At the PBEsol ΔSCF on r2SCAN+rVV10 geometries level, a Ru atom (in HORu; bonded to O, and to 2 O of the surface) of the adsorbed product of the step O-Ru(EtCp)* + H2O + H2O → O-Ru(OH)* + EtCpH + H2O (earlier: Ru(EtCp)(dmpd) binds at O-H and loses dmpd as Hdmpd; dmpd = 2,4-dimethylpentadienyl) on α-cristobalite SiO2(101) with 4.9 Q³ silanols/nm² (surface coverage 0.61 nm⁻²) (remark: not checked against measurements; the product may have lower forms; less sure, as electrons probably drifted into a level that the hole pulls down; about the mean of a spin-split line; functionals disagree widely; less sure for a transition metal in a compound) shows a core-level Ru 3d5/2 binding-energy shift (relative to Ru bonded to 10 C in gaseous Ru(EtCp)(dmpd)) of 2.84 eV.
According to r2SCAN ΔSCF on r2SCAN+rVV10 geometries, a Ru atom (in a molecule with no bond to the surface; bonded to 10 C) of intact adsorbed Ru(EtCp)2 on hydroxylated α-Al2O3(0001), with 15.3 bridging OH per nm² (coverage 0.73 per nm²) (remark: not checked against measurements; less sure for a transition metal in a compound) has a core-level Ru 3d5/2 binding-energy shift (relative to Ru bonded to 10 C in gaseous Ru(EtCp)2) of -0.77 eV, an initial-state part of the Ru 3d5/2 shift (relative to Ru bonded to 10 C in gaseous Ru(EtCp)2) of -0.09 eV and a final-state (screening) part of the Ru 3d5/2 shift (relative to Ru bonded to 10 C in gaseous Ru(EtCp)2) of -0.68 eV.